Crystal	Space group	Case	Method	Remark	Result
interstitially incorporated Pt in amorphous Ru₅₀Ti₅₀	-	largest-void insertion with ionic relaxation, mean of the per-site values	r²SCAN	not checked against measurements; a learned potential made the glass; the glass settled further at some sites	solution energy relative to bulk Pt -1.00 eV
divanadium nitride (V₂N)	P3̄1m	lithium substituting for vanadium	r²SCAN	not checked against measurements	heat of solution of lithium (references: bulk Li and bulk V) 1.23 eV
platinum dialuminide (PtAl₂)	Fm3̄m	scandium substituting for aluminum	r²SCAN	not checked against measurements	heat of solution of scandium (references: bulk Sc and bulk Al) -0.08 eV
scandium trialuminide (Al₃Sc)	Pm3̄m	potassium substituting for scandium	optB86b-vdW on r2SCAN geometries	not checked against measurements	heat of solution of potassium (references: bulk K and bulk Sc) 3.71 eV
RuSi	Pm-3m	Ti on Si's site	optB86b-vdW on r2SCAN geometries	not checked against measurements	heat of solution of titanium (references: bulk Ti and bulk Si) -0.88 eV
an extra Fe atom in amorphous HfO2	-	charge -1, Fermi level at mid-gap, mean over cells' lowest sites	PBEsol on r2SCAN geometries	not checked against measurements; a learned potential made the glass; charge or spin leaves the guest in some cells; the glass settled further in some cells; this method may prefer other sites	solution energy relative to bulk Fe 3.87 eV; E_sol (ref. free Fe atom) -1.79 eV
extra antimony atom in phosphosilicate glass with a 1:8 P-to-Si ratio	-	+1 charge state, Fermi level at the middle of the gap, averaged over supercells using the most stable site in each	r²SCAN	not checked against measurements; the glass is a bond-switching model	solution energy relative to bulk Sb 2.65 eV; E_sol (ref. free Sb atom) 0.11 eV
interstitially incorporated Ir in amorphous ZrSiO₄	-	-1 charge state, Fermi level at the middle of the gap, averaged over supercells using the most stable site in each	PBEsol on r2SCAN geometries	not checked against measurements; a learned potential made the glass	solution energy relative to bulk Ir 4.41 eV; E_sol (ref. free Ir atom) -3.96 eV
ScAl	Pm-3m	Ta on Sc's site, rich limits set by the pure elements or spontaneous vacancies, ignoring other compounds	RPBE on r2SCAN geometries	not checked against measurements	Ta impurity formation energy in the Sc-rich limit, referenced to bulk Ta 1.34 eV; Ta impurity formation energy in the Al-rich limit, referenced to bulk Ta 0.47 eV
AlTi₂C	P6₃/mmc	interstitial tungsten atom	r²SCAN	not checked against measurements; a lower, disordered structure isn't counted; it pushes an atom of Ti off its site	solution energy of W relative to bulk W 2.71 eV
interstitially incorporated Pd in amorphous Ta₄N	-	largest-void insertion with ionic relaxation, mean of the per-site values	PBEsol on r2SCAN geometries	not checked against measurements; a learned potential made the glass	solution energy relative to bulk Pd -0.75 eV
titanium diboride (TiB₂)	P6/mmm	tin substituting for boron	RPBE on r2SCAN geometries	not checked against measurements; may not be converged with the cell's size	heat of solution of tin (references: bulk Sn and bulk B) 8.73 eV
trimolybdenum silicide (Mo₃Si)	Pm3̄n	interstitial germanium atom	optB86b-vdW on r2SCAN geometries	not checked against measurements	solution energy of Ge relative to bulk Ge 6.16 eV
ditungsten carbide (W₂C)	P3̄1m	beryllium substituting for carbon, lowest of the nonequivalent sites, elemental-reference or zero-vacancy-energy bounds for the rich limits, equilibrium with other compounds disregarded	PBEsol on r2SCAN geometries	not checked against measurements	Be impurity formation energy in the W-rich limit, referenced to bulk Be 1.54 eV; Be impurity formation energy in the C-rich limit, referenced to bulk Be 1.75 eV
interstitially incorporated Sn in H-containing amorphous SiBCN (8% H)	-	+2 charge state, Fermi level at the middle of the gap, averaged over supercells using the most stable site in each	HSE06 on r2SCAN geometries	not checked against measurements; the glass is a bond-switching model; the guest binds to a flaw of the glass in some cells; the glass settled further in some cells	E_sol (ref. free Sn atom) -1.59 eV
interstitially incorporated Pt in amorphous Ta₂N	-	largest-void insertion with ionic relaxation, mean of the per-site values	r²SCAN	not checked against measurements; a learned potential made the glass; an estimate, as the glass settled further at some sites	solution energy relative to bulk Pt -0.84 eV
interstitially incorporated K in amorphous Pd₈₀Si₂₀	-	largest-void insertion with ionic relaxation, mean of the per-site values	RPBE on r2SCAN geometries	not checked against measurements; a learned potential made the glass	solution energy relative to bulk K 1.81 eV; saddle-point solution energy of the lowest-barrier hop vs. bulk K 3.05 eV
AlIr	Pm3̄m	interstitial argon atom, preferred site, Ar with 4 Al and 2 Ir as neighbors, referenced to gas-phase Ar	PBEsol on rescaled r2SCAN geometries	not checked against measurements; the real crystal is probably full of vacancies, unlike this ideal one; the small cell strains the interstitial, raising its energy	dissolution energy neglecting zero-point vibrations 14.02 eV; energy of dissolution (r2SCAN ZPVE included) 14.08 eV
interstitially incorporated Sb in amorphous MoN	-	largest-void insertion with ionic relaxation, mean of the per-site values	r²SCAN	not checked against measurements; a learned potential made the glass; an estimate, as the glass settled further at some sites	solution energy relative to bulk Sb 2.05 eV
zirconium carbide (ZrC)	Fm3̄m	oxygen trapped by the zirconium vacancy, 5-fold Zr-coordinated O, matrix C moved away from the lattice positions, vacancy E_f included, relative to O in O₂(g) and removed Zr in its elemental phase	r2SCAN+rVV10 on rescaled r2SCAN geometries	not checked against measurements	dissolution energy neglecting zero-point vibrations 2.43 eV; energy of dissolution (r2SCAN ZPVE included) 2.45 eV
diniobium nitride (Nb₂N)	P3̄1m	fluorine trapped by the nitrogen vacancy, most favorable of the nonequivalent N sites, F in 6-fold Nb coordination, counting the cost of creating the vacancy, chemical potentials of F from gaseous F₂ and of N from its elemental phase	PBEsol on rescaled r2SCAN geometries	not checked against measurements	dissolution energy neglecting zero-point vibrations 2.34 eV; energy of dissolution (r2SCAN ZPVE included) 2.36 eV
an extra Pt atom in amorphous Ta75Si25	-	relaxed from the largest voids, mean over sites	PBEsol on r2SCAN geometries	not checked against measurements; a learned potential made the glass	solution energy relative to bulk Pt -0.11 eV
dinickel silicide (Ni₂Si)	Pnma	beryllium substituting for silicon	PBEsol on r2SCAN geometries	not checked against measurements	heat of solution of beryllium (references: bulk Be and bulk Si) 0.56 eV
titanium (Ti)	P6₃/mmc	interstitial zinc atom	optB86b-vdW on r2SCAN geometries	not checked against measurements; it pushes an atom of Ti off its site	solution energy of Zn relative to bulk Zn 1.92 eV